Simulation summary

r2SCAN gives LiYSiO4 in P21/c a computed band gap of 5.9 eV.
HSE06 with spin-orbit coupling predicts that CaC4O4 in I4/mcm has a computed band gap of 3.6 eV.
HSE06 predicts that La3ScO6 in R-3 has a computed band gap of 5.6 eV.
In the lab, ZnSe (F-43m) shows a band gap of 2.67 eV (300 K, direct). DD-r2SCANH with spin-orbit coupling gives zinc-blende ZnSe in F-43m a computed band gap of 2.8 eV.
DD-r2SCANH with spin-orbit coupling gives the thallium niobium selenide Tl3NbSe4 in I-43m a computed band gap of 2.5 eV.
DD-RSH-CAM with spin-orbit coupling gives AgGa2AsSe2 in I-4m2 a computed band gap of 1.1 eV.
r2SCAN predicts that the erbium cobalt germanide ErCoGe2 in Cmcm (remark: 4f levels left out) has a computed band gap of 0.0 eV.
r2SCAN+U predicts that the copper magnesium vanadium oxide Cu4Mg2V6O21 in P1 has a computed band gap of 1.9 eV.
HSE06 predicts that SrZnAsF in P4/nmm has a computed band gap of 1.5 eV.
r2SCAN gives the gadolinium indium oxide Gd3InO6 in Ia-3 a computed band gap of 2.5 eV.
DD-r2SCANH with spin-orbit coupling predicts that the barium cerium nitride BaCeN2 in P63/mmc has a computed band gap of 1.5 eV.
HSE06 predicts that the silver cadmium aluminum telluride AgCdAlTe3 in Cm has a computed band gap of 1.3 eV.